Simulation summary

ordered Mg1.5Zn1.5Y2Mn in I4/mmm, No. 139 by PBEsol => magnetic moment 0.5 μB per atom
L21 TiMn2Si by mBEEF (remark: doubtful) => magnetic moment 0.5 μB per atom